Simulation summary

Task: estimate the DFT (r2SCAN) result for an In atom (bonded to 5 O; 3.49 Å from the defect) at an O vacancy holding one H (charge -1; as H on metal; the missing O was bonded to 2 In and 1 Ga; nearest metals Ga at 1.7 Å, In at 2.6 Å, Ga at 3.2 Å, Zn at 3.3 Å and In at 3.5 Å) in InGaZnO4 in a low-density amorphous state at 4.75 g/cm³ (remark: such values missed their lab check, which had only other elements; a learned potential made the glass; it may ionize in a larger cell; metals trap two of the electrons, and in HSE06 such forms are almost never as stable as charge +1).
Answer: nuclear quadrupole interaction constant C_Q(¹¹⁵In) -146 MHz and electric field gradient asymmetry parameter 0.46

Task: estimate the DFT (r2SCAN) result for an In atom (bonded to 5 O; 2.59 Å from the defect) at an O vacancy (charge 0; the missing O was bonded to 3 In and 1 Zn; nearest metals Zn at 1.7 Å, In at 1.8 Å, In at 2.2 Å, In at 2.6 Å and Zn at 3.5 Å) in amorphous InGaZnO_x (In/Ga/Zn molar ratio 2/1/1) (remark: such values missed their lab check, which had only other elements; a learned potential made the glass).
Answer: nuclear quadrupole interaction constant C_Q(¹¹⁵In) 393 MHz and electric field gradient asymmetry parameter 0.14

Task: estimate the DFT (r2SCAN) result for an In atom (bonded to 5 O at 2.03 to 2.29 Å) in In2O3 with an amorphous structure (defect-free, quenched sample 3) (remark: such values missed their lab check, which had only other elements; a learned potential made the glass).
Answer: nuclear quadrupole interaction constant C_Q(¹¹⁵In) 201 MHz and electric field gradient asymmetry parameter 0.64